Calculated properties

Crystal, Case, Method, Result
exit-channel complex of the protolysis WH₃(O)F(g) + H₂(g) → WH₄(O)(g) + HF(g), spin singlet, ωB97X-D3(BJ), W-F bond length (bond that breaks during the reaction) 2.31 angstrom; Mayer bond order of the W–F bond broken in the reaction 0.22; internuclear distance R(H-H) of the bond that undergoes scission 2.06 angstrom; Mayer bond order of the hydrogen–hydrogen bond that breaks during the reaction 0.00; distance between the W and H atoms that become bonded in the reaction 1.76 angstrom; Mayer bond index of the W-H bond that the reaction creates 0.92
the transition state of the gas-phase protolysis W(OH)3F3 + H2O → W(OH)4F2 + HF, singlet path, ωB97X-D3(BJ), interatomic distance R(W-F) of the cleaving bond 2.53 angstrom; MBO of the breaking W–F bond 0.24; interatomic distance R(H-O) of the cleaving bond 1.48 angstrom; MBO of the breaking H–O bond 0.19; length of the forming W–O bond 2.04 angstrom; MBO(W···O) for the bond being formed 0.81